Simulation summary

## La2HgPbSi2 (Imm2)
PBEsol results
lattice constant a: 4.378 Å
lattice constant b: 4.566 Å
lattice constant c: 15.15 Å
density: 8.133 g/cm³
mean distance to the nearest neighbour: 2.793 Å
shortest distance from Si to its first shell of neighbours: 2.475 Å

## inverse spinel Fe3O4, biaxial ε_∥ = +2.4%, (001) plane
PBE results
remark: not the ground state; doubtful
density of states within about 0.4 eV of the Fermi level: 0.956 states/eV per atom
spin polarisation near the Fermi level: -34.82 %